DFT results

An In atom (bonded to 5 O at 2.12 to 2.18 Å) in amorphous In-Zn oxide (In:Zn = 2:1) (defect-free, quenched sample 7) was studied in HSE06 on r2SCAN geometries (remark: such values missed their lab check, which had only other elements; a learned potential made the glass), where its C_Q(¹¹⁵In) equals 305 MHz. An In atom (bonded to 6 O; 3.60 Å from the defect) at an O vacancy (charge 0; the missing O was bonded to 2 In and 2 Zn; nearest metals In at 1.7 Å, In at 2.0 Å, Zn at 2.1 Å, Zn at 2.5 Å and In at 3.6 Å) in amorphous In-Zn oxide (In:Zn = 1:1) was studied in LAK on r2SCAN geometries (remark: such values missed their lab check, which had only other elements; a learned potential made the glass), where its C_Q(¹¹⁵In) equals -199 MHz. An In atom (bonded to 5 O; 3.84 Å from the defect) at interstitial H (charge -1; as H on metal; nearest metals Zn at 1.7 Å, Zn at 1.9 Å, In at 2.3 Å, Ga at 2.4 Å and Zn at 3.1 Å) in amorphous multicomponent oxide with In, Ga and Zn cations in a mole ratio of 5:1:3 was studied in LAK on r2SCAN geometries (remark: such values missed their lab check, which had only other elements; a learned potential made the glass; usually not the lowest form at this charge), where its C_Q(¹¹⁵In) equals 297 MHz. Within DFT-r2SCAN, an In atom (bonded to 5 O at 2.04 to 2.21 Å) in amorphous multicomponent oxide with In, Ga and Zn cations in a mole ratio of 3:1:1 (quenched, defect-free, sample ID 6) (remark: such values missed their lab check, which had only other elements; a learned potential made the glass) is found to have a C_Q(¹¹⁵In) of 152 MHz and an asymmetry parameter η of the electric field gradient tensor of 0.56. Within LAK on r2SCAN geometries, an In atom (bonded to 5 O; 3.98 Å from the defect) at an O vacancy with one H 3.2 Å away (charge -1; as H on metal; the missing O was bonded to 3 In and 1 Ga; the metals nearest to the vacant site are Ga at 1.7 Å, In at 1.8 Å, In at 2.5 Å, Ga at 3.6 Å and Ga at 3.7 Å) in amorphous In-Ga oxide (In:Ga = 1:1) (remark: such values missed their lab check, which had only other elements; a learned potential made the glass; metals trap two of the electrons, and in HSE06 such forms are almost never as stable as charge +1) is found to have a C_Q(¹¹⁵In) of -373 MHz. An In atom (bonded to 5 O and 1 H; to 6 O without the defect; 1.96 Å from the defect) at an O vacancy with one H 3.3 Å away (charge -1; as H on metal; the missing O was bonded to 3 In; the metals nearest to the vacant site are In at 1.4 Å, In at 1.9 Å, In at 2.3 Å, In at 3.1 Å and In at 3.8 Å) in amorphous In2O3 (a-In2O3) was studied in HSE06 on r2SCAN geometries (remark: such values missed their lab check, which had only other elements; a learned potential made the glass; metals trap two of the electrons, and in HSE06 such forms are almost never as stable as charge +1), where its C_Q(¹¹⁵In) equals 310 MHz. An In atom (bonded to 6 O at 2.11 to 2.29 Å) (the lower in coupling of 2 such) in a-InGaO (In:Ga = 3:1) (quenched, defect-free, sample ID 5) was studied in DFT-r2SCAN (remark: such values missed their lab check, which had only other elements; a learned potential made the glass), where its C_Q(¹¹⁵In) equals 115 MHz and its asymmetry parameter η of the electric field gradient tensor equals 0.52. An In atom (bonded to 6 O; 3.95 Å from the defect) at interstitial H (charge -1; as H on metal; nearest metals Zn at 1.6 Å, Zn at 1.7 Å, Zn at 2.0 Å, Zn at 2.6 Å and Zn at 3.4 Å) in a-InZnO (In:Zn = 1:3) was studied in LAK on r2SCAN geometries (remark: such values missed their lab check, which had only other elements; a learned potential made the glass; usually not the lowest form at this charge), where its C_Q(¹¹⁵In) equals -162 MHz.